Computed values

A C atom (in C5HF6O2; bonded to O and 2 C; one of 2 alike) of reacted hexafluoroacetylacetone (enol) (split into C5HF6O2 (on Hf) and H (on O)) on monoclinic HfO2(-111) hydroxylated to 2.3 bridged and 2.3 terminal OH groups/nm² (surface coverage 0.76 nm⁻²) was studied in HSE06 ΔSCF on r²SCAN+rVV10 geometries (remark: not checked against measurements; other products may be lower; less sure, as electrons probably drifted into a level that the hole pulls down), where its core-level C 1s binding-energy shift (relative to C bonded to O and 2 C in gaseous Hhfac, a mean over 2 such atoms) equals -1.47 eV.
Within HSE06 ΔSCF on r²SCAN+rVV10 geometries, a C atom (in a molecule with no bond to the surface; bonded to 3 C and Ru; one of 3 alike) of intact adsorbed (2,4-dimethylpentadienyl)(ethylcyclopentadienyl)ruthenium on β-Si3N4(0001) slab terminated by 6.0 NH2 and 6.0 NH per square nanometer of surface (surface coverage 0.67 nm⁻²) (remark: not checked against measurements) is found to have a core-level C 1s binding-energy shift (relative to C bonded to 3 C and Ru in gaseous Ru(EtCp)(dmpd), a mean over 3 such atoms) of -0.53 eV.
Within HSE06 ΔSCF on r²SCAN+rVV10 geometries, a C atom (in a molecule with no bond to the surface; bonded to O and Co; one of 2 alike) of intact adsorbed CoCp(CO)2 on hydroxylated α-Al2O3(0001), with 15.3 bridging OH per nm² (coverage 0.73 per nm²) (remark: not checked against measurements; less sure, as electrons probably drifted into a level that the hole pulls down) is found to have a core-level C 1s binding-energy shift (relative to C bonded to O and Co in gaseous CoCp(CO)2) of -0.72 eV.
Within RPBE ΔSCF on r²SCAN+rVV10 geometries, a C atom (bonded to 2 H, C and Si) of intact adsorbed (3-aminopropyl)triethoxysilane on pristine Mo(110) (surface coverage 0.65 nm⁻²) (remark: not checked against measurements) is found to have a core-level C 1s binding-energy shift (relative to C bonded to 2 H, C and Si in gaseous APTES, after adding the adsorbate-free surface's work function) of -0.17 eV.
Within r²SCAN ΔSCF on r²SCAN+rVV10 geometries, a C atom (in C4H9O2Sb; bonded to 3 H and C; one of 2 alike) of the adsorbed product of the step O-Sb(OEt)2* + H → O-Sb(OEt)(OCHMe)* + H2 (earlier: Sb(OEt)3 binds at O-H and loses OEt as EtOH) on α-cristobalite SiO2(101) with 4.9 single silanols per nm² (coverage 0.61 per nm²) (remark: not checked against measurements; the product may have lower forms; less sure, as electrons probably drifted into a level that the hole pulls down) is found to have a core-level C 1s binding-energy shift (relative to C bonded to 3 H and C in gaseous Sb(OEt)3) of -0.24 eV and a final-state (screening) part of the C 1s shift (relative to C bonded to 3 H and C in gaseous Sb(OEt)3) of -0.55 eV.
A C atom (in C2H6N; bonded to 3 H and N; one of 2 alike) of the adsorbed product of the step Hf(NMe2)4 → Hf(NMe2)3* + NMe2* on pristine anatase TiO2(101) (surface coverage 0.86 nm⁻²) was studied in r²SCAN ΔSCF on r²SCAN+rVV10 geometries (remark: not checked against measurements; the product may have lower forms), where its C 1s core-level shift (CLS) vs. C bonded to 3 H and N in gas-phase TDMAH, averaged over 8 such atoms equals -0.41 eV, its ΔEIS(C 1s) relative to C bonded to 3 H and N in gaseous Hf(NMe2)4, averaged over 8 such atoms equals 0.95 eV and its C 1s CLS final-state contribution (ref. C bonded to 3 H and N, gaseous Hf(NMe2)4, mean over 8 such atoms) equals -1.36 eV.